First-principles data

vaterite-type gadolinium borate (C2/c, #15) was studied in DFT (r2SCAN), where its shear modulus equals 95 GPa and its E-modulus equals 241 GPa.
Within DFT (r2SCAN), Sc3Ga2Ge3 (Cmcm, #63) is found to have a shear modulus of 50 GPa and an E-modulus of 126 GPa.
Within DFT (r2SCAN), 8-MnP4 (C2/c) is found to have a shear modulus of 126 GPa and an E-modulus of 293 GPa.
Ca2CrWO6 (P-1, #2) was studied in r²SCAN+U, where its shear modulus equals 78 GPa and its E-modulus equals 205 GPa.
Within DFT (r2SCAN), Fe3Ni5 (I4/mmm, #139) is found to have a shear modulus of 96 GPa and an E-modulus of 250 GPa.
Mg2Rh5GeB2 (P4/mbm) was studied in DFT (r2SCAN), where its shear modulus equals 99 GPa and its E-modulus equals 257 GPa.
CsMg4P3 (P4/mmm) was studied in r²SCAN+rVV10, where its shear modulus equals 24 GPa and its E-modulus equals 59 GPa.
Within DFT (r2SCAN), Sc6Zr2N (C2/c, #15) is found to have a shear modulus of 43 GPa and an E-modulus of 108 GPa.